With r²SCAN, we obtain for Br substituting for O (site 1 of 3) in β-Y2Si2O7 (C2/m) (1 in 21) a calculated maximum bandgap in the neighbourhood of the Fermi energy of 4.135 eV and a calculated ε(lowest unoccupied) − ε(highest occupied) of 0.569 eV.

With SOGGA, we obtain for monoclinic Pd4Pt2CoAl2 (Cm, No. 8) (remark: doubtful: it includes the strain energy of another functional's geometry) a formation energy from the elements of -0.51 eV atom⁻¹.

Calculations on tetragonal V3Ga2(100) surface (P4/mbm, No. 127) (6.5-Å-thick slab) with HSE06 (remark: doubtful: it includes the strain energy of another functional's geometry) yield an E_surf of 2.61 J/m2.

Calculations on F on the O site (next to 1 Al and 1 Si) in trigonal Ca3Al3Si2SbO14 (P321, No. 150) (on 1 of 42 sublattice sites) with PBEsol yield a total magnetization of the cell of 1 Bohr magnetons and a largest local spin magnetic moment μ_spin of 0.168 Bohr magnetons.

With HSE06, we obtain for the (11-20) surface of InAl3As3Sb (R3m) (4.2 Å film) a calculated lowest direct bandgap of 2.516 eV.

Calculations on a neutral vacant Mg site in orthorhombic Sr5MgZn2 (Fmmm, No. 69) (32 atoms/cell) with r²SCAN yield an average outward movement of the atoms coordinating the defect site of 0.005 angstrom and a maximum atomic displacement in the host lattice of 0.195 angstrom.

With PBEsol, we obtain for Na on the Hf site (site 1 of 2) in rhombohedral Hf5TiN6 (R32, No. 155) (on 1 of 20 sublattice sites) an average DOS within approximately ±0.4 eV of the Fermi level of 0.265 states/eV per atom.

With PBEsol, we obtain for tetragonal Pb8Te(001) surface (I4/mmm, No. 139) (7.5-Å-thick slab) an E_surf of 0.44 J/m2.

Calculations on tetragonal Ba4SbTe2Br(100) surface (I4/mmm, No. 139) (13.8-Å-thick slab) with LDA yield a calculated Eg of 0.71 eV.

Calculations on Ga on the Pb site in monoclinic PbCdSn2Te4 (P2/m, No. 10) (on 1 of 4 sublattice sites) with rMS-RPBEl (remark: doubtful: it includes the strain energy of another functional's geometry) yield an energy of substitution of 0.54 eV.

With PBEsol, we obtain for NaLiBe2As2 (P-3m1) a formation energy from the elements of -0.41 eV atom⁻¹.

Calculations on tetragonal RhCu5(110) surface (P4/mmm, No. 123) (3.7-Å-thick slab) with PBEsol yield an average DOS within approximately ±0.2 eV of the Fermi level of 0.969 states/eV per atom.

Calculations on Cs3KLi2Sb2 (Pm) with PBEsol yield a conduction-band effective mass of 0.19 m0.

Calculations on monoclinic MnFe3PdNi (Pm, No. 6) with r²SCAN (remark: doubtful: a reported test of magnetic order or of stability may not show what is said of it) yield a largest local spin magnetic moment μ_spin of 3.657 Bohr magnetons.

With r²SCAN, we obtain for tetragonal Ni2AuIn2(100) surface (P4/mbm, No. 127) (6.9-Å-thick slab) an average DOS within approximately ±0.2 eV of the Fermi level of 0.611 states/eV per atom.

Calculations on BaNi2Zn3 (Cmcm) with PBEsol yield an average DOS within approximately ±0.4 eV of the Fermi level of 0.583 states/eV per atom.

Calculations on triclinic Mg2Ta2O7 (P-1, No. 2) with MACE-MPA-0 (machine-learned potential) yield a formation energy from the elements of -3.02 eV atom⁻¹.

Calculations on tetragonal Ta3Mo(100) surface (I4/mmm, No. 139) (9.2-Å-thick slab) with HSE06 yield an average DOS within approximately ±0.2 eV of the Fermi level of 0.781 states/eV per atom.

Calculations on tetragonal WMoSi2(110) surface (P4mm, No. 99) (8.9-Å-thick slab) with PET-OMat-S (machine-learned potential) yield an E_surf of 2.18 J/m2.

In the lab, undoped KNiF3 (cubic perovskite, Pm-3m) shows a band gap of 6.2 eV (approximate value). Calculations on a neutral vacant K site in cubic perovskite potassium trifluoronickelate (40 atoms/cell) with PBEsol (remark: doubtful: two programs disagree under PBEsol) yield a calculated maximum bandgap in the neighbourhood of the Fermi energy of 1.110 eV.

Calculations on neutral antisite Fe on the Si sublattice in monoclinic ZrFe10Si2 (C2/m, No. 12) (26-atom supercell, referenced to the pure elements) with r²SCAN yield an E_form of 1.44 eV.

When MoO3 (α, orthorhombic) is measured, the band gap is 3.0 eV (bulk, approximate value). Calculations on MoO3-II (P21/m) with rVV10 yield a calculated maximum bandgap in the neighbourhood of the Fermi energy of 1.860 eV and a calculated ε(lowest unoccupied) − ε(highest occupied) of 1.860 eV.

With r²SCAN, we obtain for Sn on the Ge site (4-fold site) in orthorhombic La2Au4GaGe3 (C222, No. 21) (on 1 of 9 sublattice sites) an average DOS within approximately ±0.4 eV of the Fermi level of 0.341 states/eV per atom.

Calculations on orthorhombic chromium antimony trisulfide(001) surface (Pnma, No. 62) (12.5-Å-thick slab) with HSE12 yield a net magnetization of 0.60 μ_B/atom.

With PBEsol, we obtain for Cs on the K site in rhombohedral potassium hexafluorobromate(V) (R-3m, No. 166) (on 1 of 8 sublattice sites) a calculated maximum bandgap in the neighbourhood of the Fermi energy of 3.908 eV and a calculated ε(lowest unoccupied) − ε(highest occupied) of 3.908 eV.

With HISS, we obtain for monoclinic Y3Cu4Si2(110) surface (C2/m, No. 12) (7.6-Å-thick slab) an average DOS within approximately ±0.2 eV of the Fermi level of 0.400 states/eV per atom.

Calculations on Sn3PtS7Te (R3m) with HSE06 yield a calculated Eg of 1.03 eV.

Calculations on a (110) slab of Fr3Bi (approximately 10 Å thick, with Li on the outermost Fr sites) with HISS yield an electron work function of 3.10 eV.

Calculations on trigonal Nb3WCN3(11-20) surface (P3m1, No. 156) (5.9-Å-thick slab) with r2SCAN+D3(BJ)-ATM yield an electron work function of 4.19 eV.

With rVV10, we obtain for a neutral vacant Ga site (site 1 of 3) in trigonal In5Ga3Se5S3 (P3m1, No. 156) (48-atom supercell, referenced to the pure elements) an E_form of 2.20 eV.

Calculations on Pb substituting for In (site 1 of 4) in In2Ga2P3As (Pm) (1 in 8) with PBEsol yield an energy of substitution of 1.46 eV.

Calculations on Li substituting for Pd in SrPd2GeP (I4mm) (1 in 10) with rev-vdW-DF2 yield an average DOS within approximately ±0.4 eV of the Fermi level of 0.444 states/eV per atom.